Computed values

compound, symmetry, theory, average DOS within approximately ±0.4 eV of the Fermi level [states/eV per atom]
triclinic Mo2ZnO4, "P-1, triclinic", BEEF-vdW, 0.340